We ran HSE06+D3 on triclinic Au4As4SeS3 (P1) (remark: doubtful: the cell and its end members may not have kept one structure) and found that its alloy formation enthalpy from the Pca21 parent compounds AuAsS and AuAsSe is 1.090 meV per atom.